r2SCAN run on Mo2S7Sn2Te (space group Cm, monoclinic), Se_S defect (site 4 of 5), site fraction 1/28 finished: substitutional energy = 0.29 eV
SevenNet-l3i5 (machine-learned potential) run on GaNi14V (space group P4/mmm, tetragonal), Ag_Ni defect (site 1 of 5), site fraction 1/28 finished: substitutional energy = 1.08 eV
r2SCAN run on M-type LuO4Ta (space group C2/c, monoclinic), Re_Lu defect, site fraction 1/4 finished: substitutional energy = 9.88 eV
MACE-MPA-0 (machine-learned potential) run on chalcopyrite As2GeZn, Ir_Zn defect, site fraction 1/8 finished: substitutional energy = 0.87 eV
PET-MAD-S 1.6 (machine-learned potential) run on O2Pb (space group Pnma, orthorhombic), Ir_Pb defect, site fraction 1/8 finished: substitutional energy = 0.65 eV
HSE06 run on Ca2PtAuN (space group P4/mmm), C substituting for N, 1 in 8 finished: substitutional energy = 0.45 eV
HSE06 run on D88 Si3Zr5, Fe_Zr defect (8-fold site), site fraction 1/20 finished: substitutional energy = 1.33 eV
r2SCAN+rVV10 run on FeNbRh6 (space group P4/mmm, tetragonal), Ni_Fe defect, site fraction 1/4 (remark: doubtful: it includes the strain energy of another functional's geometry) finished: substitutional energy = 0.84 eV